Pd in place of one Ni atom 4.0 Å below the ferromagnetic Ni(111) surface; rev-vdW-DF2; signed vertical distance of Pd above the clean slab's top atoms -3.97 Å; shift of Pd from its lattice site 0.04 Å; distance from the palladium atom to its nearest nickel neighbor 2.51 Å; Pd Bader charge -0.31 e; ΔM_slab -0.2 μ_B; maximum displacement of the host atoms 0.10 Å
Pd in place of one Co atom 0.7 Å below the Si-terminated CoSi2(111) surface; rev-vdW-DF2; signed vertical distance of Pd above the clean slab's top atoms -0.41 Å; shift of Pd from its lattice site 0.28 Å; distance from the palladium atom to its nearest silicon neighbor 2.44 Å; Pd Bader charge -1.06 e; maximum displacement of the host atoms 0.24 Å
Si-terminated hexagonal MoSi₂(10-11) with one Mo atom 2.4 Å below the surface replaced by Pd; rev-vdW-DF2; signed vertical distance of Pd above the clean slab's top atoms -2.45 Å; shift of Pd from its lattice site 0.16 Å; distance from the palladium atom to its nearest silicon neighbor 2.52 Å; distance from the palladium atom to its nearest molybdenum neighbor 3.02 Å; Pd Bader charge -0.64 e; maximum displacement of the host atoms 0.39 Å
single Pd_Ir defect on a site 4.6 Å under the stepped (211) surface of Ir; rev-vdW-DF2; signed vertical distance of Pd above the clean slab's top atoms -4.59 Å; shift of Pd from its lattice site 0.01 Å; distance from the palladium atom to its nearest iridium neighbor 2.73 Å; Pd Bader charge 0.02 e; maximum displacement of the host atoms 0.03 Å